- Ru at the Σ9 (114)[1-10] symmetric tilt grain boundary in bcc Mo, 1.19 solute atoms per nm²: RPBE (remark: the same calculation in r2SCAN missed its lab check) segregation energy from its most stable site in bulk Mo (negative if bound) (most stable site) -1.06 eV